DFT results

We ran HSE06 on r²SCAN+rVV10 geometries on (Be_Zn)_1 in wurtzite ZnO, 16-f.u. cell (no external stress) (remark: not checked against measurements; the wurtzite cell's phonons weren't tested) and found that its energy relative to rock salt is -308.8 meV per formula unit.